We ran HSE06 on a sulfur–gallium defect pair (S_As–Ga_As) in zinc-blende gallium monoarsenide (space group F-43m, No. 216) (charge +1, spin 1, about Cs symmetry, nucleus: As with 4 Ga at 2.45 to 2.49 Å, 3.94 Å from the atom with the most spin, mean of 2 alike) (remark: the ground state is unsure; the isotropic part lacks core polarization; in a test radical the isotropic part was over 25% off the all-electron value) and found that its isotropic hyperfine coupling to arsenic-75 is 21.5 MHz and its ⁷⁵As dipolar hyperfine coupling A_dip (A∥ = A_iso + 2A_dip) is 12.3 MHz.